Computed values

Compound; System; Method; Remark; Defect level (+6/0) above EV of a-InGaZn₄O₇ [eV]
V_O + NH complex near the a-HfO₂/a-InGaZn₄O₇ interface; 0.6 angstroms inside the InGaZn₄O₇ (amorphous) from interface 1; HISS; "one site in one model; the passivant doesn't stay bonded at the defect; includes a wider rearrangement of the stack; an unsure charge correction; its depth differs with its charge; the same calculation in HSE06 missed its lab check"; 2.35